Simulation summary

Ca2ZrSnN4 [P2/m], at 4 GPa | DFT (PBEsol) | average volume per atom: 12.7 Å3/atom
ZnLaN [P42/mmc] | DFT (PBEsol) | average volume per atom: 17.7 Å3/atom
Ru2AlSc [Fm-3m] | DFT (r2SCAN) | average volume per atom: 14.8 Å3/atom
RhAu3 [Pm-3m] | PET-OMat-S (machine-learned potential) | average volume per atom: 16.9 Å3/atom
Al4Zr5Y [P4/mmm] | BEEF-vdW | average volume per atom: 20.8 Å3/atom
SnS2 [Fd-3m], ε_[001] = -3.6%, uniaxial | DFT (LDA) | average volume per atom: 22.0 Å3/atom
Sb2S2Se [R-3m], at a pressure of 1 GPa | HSE06+D3 | average volume per atom: 24.5 Å3/atom
Cu3GaY2O6 [C2/m] | DFT (r2SCAN) | average volume per atom: 13.8 Å3/atom
Sr2N2Cl [C2/c], (001) biaxial strain, ε = -2% | MACE-MPA-0 (machine-learned potential) | average volume per atom: 20.2 Å3/atom
HfSi2C3 [P3m1] | DFT (LDA) | average volume per atom: 11.7 Å3/atom
Pb2BaO3 [Immm] | DFT (PBEsol) | average volume per atom: 18.4 Å3/atom
Ca4AsSbO [I4mm], (100) biaxial strain, ε = +1.6% | PBEsol+D3 | average volume per atom: 23.8 Å3/atom